First-principles data

Q: What does r²SCAN give for a (010)-oriented slab of AlGa2Mg3 (~7 Å slab cut parallel to {001} of the tetragonal parent structure, with In occupying the outermost Mg sites) (remark: doubtful)?
A: The density of states within about 0.2 eV of the Fermi energy is 0.398 states/eV per atom.

Q: What does HSE06 give for Sn3NiIr2Sc3 (P-62m)?
A: The ΔE_f is -0.93 eV/atom.

Task: estimate the PBEsol result for a neutral C vacancy defect (next to 4 Si) in Sn3Si5C2Ge6 (P1) (supercell size: 32 atoms, reference: pure elements) (remark: doubtful).
Answer: E_f -0.53 eV

Task: estimate the PBEsol result for WTa2TiN4(11-20) surface (P3m1) (film 7.2 angstroms in thickness).
Answer: density of states within about 0.2 eV of the Fermi energy 0.579 states/eV per atom

Q: What does AM05 give for a two-dimensional (2D) nanosheet of Sn4TeS7 (remark: doubtful)?
A: The EA is 5.41 eV.

Q: What does PBEsol give for a Ge atom occupying an Al lattice site in AlSi2O6 (C222) (1 out of 4)?
A: The density of states within about 0.4 eV of the Fermi energy is 0.564 states/eV per atom.

Q: What does HSE06 give for Al5CuPtSr(010) surface (Imm2) (film 10.9 angstroms in thickness) (remark: doubtful: it includes the strain energy of another functional's geometry)?
A: The surface energy per unit area is 1.30 J/m2.

Task: estimate the HISS result for GaInB2As4(010) surface (P1) (film 7.4 angstroms in thickness).
Answer: calculated min. direct gap 1.738 eV

Task: estimate the PBEsol result for ZrPd2Cu (I4/mmm).
Answer: ΔE_f -0.63 eV/atom

Q: What does MGGAC give for InB4N4P (R3m)?
A: The density of states within about 0.4 eV of the Fermi energy is 0.122 states/eV per atom.

Q: What does HSE06 give for GaY8Se4S3 (R-3m)?
A: The density of states within about 0.4 eV of the Fermi energy is 0.286 states/eV per atom, the Hill-averaged shear modulus G_H is 51.64 GPa, the isotropic Young's modulus in the Voigt–Reuss–Hill (VRH) scheme is 127.9 GPa, the second-order elastic constant C11 is 147.5 GPa, the second-order elastic constant C12 is 41.29 GPa and the second-order elastic constant C13 is 56.48 GPa.

Q: What does r²SCAN give for Pt2PuSi2(100) surface (P4/nmm) (film 4.2 angstroms in thickness) (remark: not the ground state)?
A: The net magnetic moment μ is 1.08 μB/atom.